{"formula": "pristine (001) facet of m-HfO2", "case": "Mo atom (bonded to 6 F, and to O of the surface) of intact adsorbed MoF6, at a coverage of 0.95/nm²", "xc": "PBEsol ΔSCF on r2SCAN+rVV10 geometries", "remark": "not checked against measurements; the surface is metastable, as it has a lower form; partly dissociated, with a bond stretched by over 18%; at best metastable, as a reacted form is lower; a bond of the surface opens; less sure, as electrons probably drifted into a level that the hole pulls down; less sure for a transition metal in a compound", "XPS chemical shift of Mo 3d5/2 vs. Mo bonded to 6 F in MoF6(g) [eV]": -3.36}
{"formula": "alpha-Al2O3", "sg": "R-3c, rhombohedral", "case": "nearest-neighbor Ge_Al–C_Al pair, charge 0, atom: C with 3 O at 1.50 to 1.51 Å and 1 Al at 2.10 Å, part of the defect", "xc": "r2SCAN ΔSCF", "remark": "such values missed their lab check; less sure, as charge may have moved towards the hole", "C 1s XPS chemical shift vs. C on the Al site (q = +1) [eV]": -4.37, "final-state relaxation contribution to the C 1s BE shift (reference: C on the Al sublattice at charge +1) [eV]": -0.03}
{"formula": "Ge(111) terminated with one H per outermost Ge atom", "case": "etch step (*Ge)SiI3 + I(g) → *Ge• + SiI4(g) (I• breaking the last Si-Ge back bond, from the Si side), A = 1.25 nm² per surface cell", "xc": "RPBE//r2SCAN+rVV10", "remark": "not checked against measurements; without the halogen atom's spin-orbit coupling", "adsorption energy of the reactant in the initial state, negative when bound [eV]": -0.19, "ΔE (separated reactants → separated products, best site) [eV]": -1.17}
{"formula": "interstitial O in amorphous In-Ga-Zn oxide (In:Ga:Zn = 1:1:2)", "xc": "HISS", "remark": "a learned potential made the glass; not checked against measurements; it may sooner change its charge at some sites; a lower hop is often missed", "standard deviation over sites of the lowest single-hop barrier (charge -2, the spare oxide ion moves on) [eV]": 0.39}
{"formula": "α-cristobalite SiO2 cut along the (101) plane and hydroxylated to 4.9 Q³ Si–OH groups per nm²", "case": "etch step (*CH2)SiF(CH3)2 + H2O(g) → *CH3 + SiF(CH3)2(OH)(g) (H2O breaking the last Si-C back bond), 1.63 nm² slab model", "xc": "r2SCAN+rVV10", "remark": "this method missed its lab check on barriers", "activation energy from the adsorbed state [eV]": 2.16, "E(TS) − E(separated reactants) [eV]": 1.52, "reverse activation energy relative to the adsorbed products [eV]": 2.80}
{"formula": "non-crystalline In-Zn oxide of metal composition In:Zn = 1:2", "case": "O atom (bonded to 1 In and 3 Zn; 3.12 Å from the defect) at an O vacancy holding two H (charge 0; as two H on metals; the missing O was bonded to 2 In and 2 Zn; nearest metals Zn at 1.9 Å, In at 2.4 Å, Zn at 2.6 Å, In at 2.8 Å and Zn at 3.0 Å)", "xc": "HSE06 on r2SCAN geometries", "remark": "such values missed their lab check; a learned potential made the glass", "¹⁷O QCC (C_Q) [MHz]": -3.22}
{"formula": "4H-SiC", "sg": "P6_3mc, hexagonal", "case": "hydrogen interstitial defect paired with vanadium substituting for silicon, quasi-cubic Si site, spin moment 1 μB in charge state -1 and 2 μB in charge state -2", "xc": "DD-r2SCAN", "remark": "such barriers missed their lab check, and real ones can be far lower", "classical thermal barrier for electron capture from the 1D configuration-coordinate model, starting charge state -1 [eV]": 0.25, "ΔEb for e⁻ capture (Marcus), initial charge state -1 [eV]": 0.23}
{"formula": "AlH(CH3)2* ⟶ AlH(CH3)* + CH3* on Al/Ir-terminated IrAl(110) with an F areal density of 9.8 atoms per nm²", "case": "lateral cell area: 1.02 nm²", "xc": "rev-vdW-DF2", "remark": "this method missed its lab check on clean surfaces' barriers; the layer has a lower arrangement that the search missed; the saddle has no imaginary mode on a rigid slab; the surface itself rearranges; the layer rearranges into a higher form than its reference, and a lower one may exist; the search may have missed a lower arrangement of the layer; may include a further rebuilding of the surface", "transition-state energy relative to the gas-phase reactant [eV]": -3.88}
{"formula": "rearranged form of fluorinated hexagonal La2O3(0001), with F, after replacing 1.7 O per nm² by 2 F each", "case": "A = 1.20 nm² per surface cell", "xc": "r2SCAN+rVV10", "Ev of the slab's upper half relative to E_vac [eV]": -6.60, "conduction band minimum of the slab's upper half relative to vacuum [eV]": -1.41}
{"formula": "amorphous Ga-Zn oxide (Ga:Zn = 1:5)", "case": "metal with a share of the trapped electrons at an O vacancy holding one H (charge -1; with two electrons trapped on metals)", "xc": "r2SCAN ΔSCF", "remark": "not checked against measurements; a learned potential made the glass; some sites may ionize in a larger cell; most sites are probably less stable than at charge +1", "1-sigma scatter of the Ga 2p core-electron binding energy shift (ΔCEBE) across 14 sites where the atom concerned is gallium [eV]": 0.24}
{"formula": "oxygen vacancy with incorporated nitrogen near the interface between amorphous HfO2 and the amorphous SiO2 beneath it", "case": "d_int = 2.0 Å (in a-HfO2, from interface #1)", "xc": "HSE06", "remark": "one site in one model; a metastable level; includes a wider rearrangement of the stack; this method missed its lab check", "+3/+2 trap level above the valence band edge of amorphous HfO2 [eV]": 1.60}
{"formula": "reaction Si2H6* → 2 SiH3* on Si-terminated NbSi2(10-12) precovered with 5.2 I per nm²", "case": "lateral cell area: 1.53 nm²", "xc": "harmonic transition-state theory on r2SCAN+rVV10//rev-vdW-DF2", "remark": "the same calculation in rev-vdW-DF2 missed its lab check on clean surfaces' barriers; the surface itself rearranges; an adsorbed state may be short-lived; the layer rearranges into a higher form than its reference, and a lower one may exist; no saddle, and the path may rise further", "base-10 logarithm of the forward reaction rate constant in s⁻¹ at 200 °C": -8.0, "base-10 logarithm of the forward reaction rate constant in s⁻¹ at 300 °C": -4.9, "base-10 logarithm of the forward reaction rate constant in s⁻¹ at 400 °C": -2.6}
{"formula": "short-circuited TaN(111)/Pca2_1-Hf0.5Zr0.5O2(001)/TaN(111) heterostructure with each electrode terminated by its Ta plane", "case": "8 cation planes thick, ordered alloy, rock-salt TaN strained to fit the film, abrupt single-domain model, polarization counted from cubic fluorite, with 1/2 O added and 1/2 H added for each outermost cation at its top interface, polarized away from the top interface", "xc": "PBEsol with a finer k-mesh on r2SCAN+rVV10 geometries", "remark": "the same calculation in HSE06 missed its lab check; an electrode reconstructed; a band edge may be pinned at the Fermi level", "EC − EF at the interface that the polarisation points away from [eV]": 0.20, "φBn at the interface where P points from the film into the electrode [eV]": 1.53, "p-type Schottky barrier with polarisation pointing away from the interface [eV]": 3.87, "p-type SBH (polarization into the interface) [eV]": 2.54}
{"formula": "the reaction Hf(N(CH3)2)3(NH)* → Hf(N(CH3)2)3* + NH* on Hf/N-terminated HfN(100)", "xc": "RPBE//rev-vdW-DF2", "barrier height from the adsorbed reactant to the transition state [eV]": 2.19}
{"formula": "(0001) face of beta-Si3N4 bearing 6.0 chlorine atoms and 6.0 NH groups per square nanometer", "case": "etch step (*N)2(*NH)SiCl + HF(g) + NH3(g) → (*N)(*NH)SiClF + *NH + NH3(g) (HF breaking the Si-N back bond (to *N), with NH3 as the proton's relay), 1.50 nm² slab model", "xc": "r2SCAN+rVV10", "remark": "one edge is a state of the slab's back", "computed electronic gap of the starting thin slab model, counting surface states [eV]": 4.57, "computed electronic gap of the thin product slab (surface states included, no gas-phase products present) [eV]": 4.59}
{"formula": "a single P adatom on bare NiSi(010), in the setting Pnma, whose b is the shortest axis", "xc": "transition-state theory on rev-vdW-DF2 with r2SCAN+rVV10's prefactor", "remark": "the same calculation in r2SCAN+rVV10 missed its lab check on barriers; probably depends on the cell's size; the thin slab distorts; the surface is metastable, as it has a lower form", "single-path hopping rate in the most favorable direction at 25 °C [s⁻¹]": 0.64, "single-path hopping rate in the most favorable direction at 100 °C [s⁻¹]": 270, "single-path hopping rate in the most favorable direction at 250 °C [s⁻¹]": 250000, "single-path hopping rate in the most favorable direction at 400 °C [s⁻¹]": 1.1e+07}
{"formula": "a-In–Ga–Zn–O with cation ratio In:Ga:Zn = 2:1:3", "case": "10 O atoms (those within 4 Å of the defect) at interstitial H (charge -1; as H on metal; nearest metals Zn at 1.6 Å, In at 1.9 Å, In at 3.1 Å, In at 3.3 Å and Zn at 3.5 Å)", "xc": "r2SCAN", "remark": "not checked against measurements; a learned potential made the glass; usually not the lowest form at this charge; without the cell's charged background, about 0.2 eV higher per unit of positive charge", "mean O 1s ΔBE (initial state, same atoms, defective minus defect-free) [eV]": -0.11}
{"formula": "the reaction cyclo[C(CH)CCCHCH]* → cyclo[CCCCHCH]* + CH* on Al-terminated D023-ZrAl3(110)", "xc": "r2SCAN+rVV10//rev-vdW-DF2", "remark": "the same calculation in rev-vdW-DF2 missed its lab check", "barrier height from the adsorbed reactant to the transition state [eV]": 1.75}
{"formula": "subsurface interstitial O under the TiN(100) surface", "case": "the most weakly bound atom of an adsorbed layer of 9.8 O atoms/nm² (7 per cell), with the others left on the surface, most stable site 2.15 to 4.3 Å deep", "xc": "rev-vdW-DF2", "remark": "metastable, as a structure with a displaced host atom lies over 1 eV lower", "lowest of the three vibrational frequencies of O (host atoms fixed) [cm⁻¹]": 470, "O vib. freq. (fixed host, 2nd highest of 3 modes) [cm⁻¹]": 558, "frequency ν of the stiffest of the three localized O modes with the host held fixed [cm⁻¹]": 761}
{"formula": "C", "sg": "Fd-3m", "case": "Zr on C's site, charge -1, spin 1/2, about D2d symmetry, nucleus: Zr with 12 C at 1.93 to 2.60 Å, part of the defect and with the most spin", "xc": "PBEsol on HSE06 geometries", "remark": "hardly checked against measurements for such a metal; much of the isotropic part may be the PAW potential's error; the isotropic part is numerically unsure by about 3 MHz; the orbital term is left out, and may be large; the isotropic part lacks core polarization", "isotropic hyperfine parameter a for zirconium-91 [MHz]": 45.6}
{"formula": "CH3O_ad on the ruthenium (0001) facet already bearing Cp ligands at a surface density of 1.3 nm⁻²", "case": "lateral cell area: 1.59 nm²", "xc": "optB88-vdW//rev-vdW-DF2", "remark": "the same calculation in rev-vdW-DF2 missed its lab check on clean surfaces; the clean surface's cell may differ in width", "ΔΔE_ads vs. clean surface (positive = weaker binding) [eV]": 0.07}
{"formula": "cubic ordered In0.25Al0.75As", "sg": "P-43m, cubic", "case": "I_As, ordered structure, atoms exchanged with the bulk elements", "xc": "HSE06", "remark": "not checked against measurements", "midgap formation energy [eV]": 1.86, "ground-state defect charge for EF − EV = Eg/2 [e]": 2, "formation energy at the VBM for charge state +2 [eV]": -0.29, "formation energy at the VBM for charge state 0 [eV]": 3.08}
{"formula": "polar orthorhombic (Pca21) ZrO2 with C on 1.56% of the anion sites and compensating vacancies on 1.56% of the O sites", "case": "stress-free, Zr32CO62 cell", "xc": "PBEsol", "remark": "not checked against measurements", "average ion-clamped dielectric constant ε∞": 5.68}
{"formula": "a shorted capacitor of polar (Pca21) ZrO2 (001) between Ti-ended TiN(111) electrodes", "case": "8 cation planes thick, rock-salt TiN strained to fit the film, abrupt single-domain model, polarization counted from cubic fluorite, with 1/2 O added and 1/2 H added for each outermost cation at its top interface, polarized away from the top interface", "xc": "RPBE on r2SCAN+rVV10 geometries", "remark": "not checked against measurements; includes any change in the interface's reconstruction", "interfacial OH formation energy relative to the stoichiometric interface, with O2 and H2 at 0 K and no corrections [eV per OH added]": -4.76}
{"formula": "formation of Co(PF3)4* and H* from CoH(PF3)4* on the Co/Si-terminated CoSi(100) slab with P preadsorbed at an areal density of 5.1 nm⁻²", "case": "lateral cell area: 1.56 nm²", "xc": "r2SCAN+rVV10//rev-vdW-DF2", "remark": "the same calculation in rev-vdW-DF2 missed its lab check on clean surfaces' barriers; the surface itself rearranges; the slab's lower magnetic state isn't used", "Ea of the reverse step, with the products adsorbed apart as the reference [eV]": 0.61}
{"formula": "Mo(110)/w-Ga0.67Sc0.33N(0001)/Mo(110) capacitor in short circuit", "case": "8 ML (cation planes), zigzag-chain ordering of the minority cation, bcc Mo coherently strained to the film, one domain", "xc": "r2SCAN+rVV10", "remark": "the same calculation in HSE06 missed its lab check; the electrode is strained by up to 5.2%; an interface reacted", "EC − EF at the interface that the polarisation points away from [eV]": 1.30, "φBn at the interface where P points from the film into the electrode [eV]": 1.43, "p-type Schottky barrier with polarisation pointing away from the interface [eV]": 2.16, "p-type SBH (polarization into the interface) [eV]": 2.03}
{"formula": "CH2-bridged OSG (SiCOH) with CH2 at 25% of the bridging sites (modeled as Si32C16O48H32)", "case": "reaction Si-C + H2S → Si-SH + H-C of one molecule with one Si-C bond, single typical site prior to adsorption: bond length 1.85 Å, Si to be attacked with 2 O and 2 C neighbors, departing C with 2 H and 2 Si neighbors at 110°, 110° and 111° to the bond", "xc": "r2SCAN+rVV10", "remark": "the glass is a bond-switching model", "Bader charge on the attacked Si atom [e]": 3.03, "leaving C Bader charge [e]": -1.45}
{"formula": "Si–C scission (cluster: Si(OH)3-CH3, model for: low-k OSG, etchant: aq. OH⁻)", "case": "no further explicit solvent waters, etchant at 1 M, associative pathway", "xc": "LC-ωPBE-D3(BJ)/SMD//B3LYP-D4", "remark": "this method missed its lab check; the change with temperature is unreliable; B3LYP-D4 and ωB97M-V disagree, so the saddle may be misplaced; with so few waters the barrier may be far off", "log10 of the reaction rate per bond in 1/s from the Eyring equation at 80 °C with 1 M etchant": -5.5}
{"formula": "Rh(Me-amd)(CO)2 dissociation on Rh(111) (Rh(Me-amd)(CO)2* → Rh(CO)2* + Me-amd*)", "case": "Me-amd: N,N'-dimethylacetamidinate", "xc": "harmonic transition-state theory on rev-vdW-DF2", "remark": "this method missed its lab check on barriers; a ligand is bound by another atom than usual", "base-10 logarithm of the forward reaction rate constant in s⁻¹ at 200 °C": 9.7, "base-10 logarithm of the forward reaction rate constant in s⁻¹ at 300 °C": 10.1, "base-10 logarithm of the forward reaction rate constant in s⁻¹ at 400 °C": 10.5, "lg(k_rev/s⁻¹) at 300 °C, site-normalised, unit coverages": 9.1}
{"formula": "a-In–Ga–Zn–O with cation ratio In:Ga:Zn = 3:1:2", "case": "O atom (neighbours Ga at 1.83 Å (which has 4 O), In at 2.11 Å (5 O), Zn at 2.18 Å (4 O), In at 2.33 Å (6 O); 1.65 Å from the defect) at an O vacancy (charge +2; the missing O was bonded to 1 In, 2 Ga and 1 Zn; nearest metals Zn at 2.2 Å, Ga at 2.3 Å, Ga at 2.4 Å, In at 2.5 Å and Zn at 3.4 Å)", "xc": "HSE06 ΔSCF on r2SCAN geometries", "remark": "not checked against measurements; a learned potential made the glass; without the cell's charged background, about 0.2 eV higher per unit of positive charge", "O 1s core-level binding energy shift relative to the O average in the defect-free film [eV]": 0.76}
{"formula": "a-Ta2O5 (4.7 OH/nm²)", "case": "C atom (in C4H10Al; bonded to 3 H and C; C-C 1.53 Å) of the adsorbed product of the step O-H* + AlEt3 → O-AlEt2* + C2H6, at a coverage of 0.79/nm²", "xc": "HSE06 ΔSCF on r2SCAN+rVV10 geometries", "remark": "not checked against measurements; one small patch, and a learned potential made the glass; the surface is metastable, as it has a lower form; the product may have lower forms", "C 1s XPS chemical shift vs. C bonded to 3 H and one C in gaseous triethylaluminium [eV]": -1.13}
{"formula": "Pca2₁ Hf0.5Zr0.5O2 with Ga on 3.12% and P on 3.12% of the cation sites", "case": "mechanically free, single Hf15Zr15GaPO64 SQS, monodomain, long axis as 1, polarization as 3, sign of P taken from the fluorite reference", "xc": "PBEsol", "remark": "not checked against measurements", "stiffness matrix element C44 [GPa]": 76, "stiffness matrix element C55 [GPa]": 70, "stiffness matrix element C66 [GPa]": 105}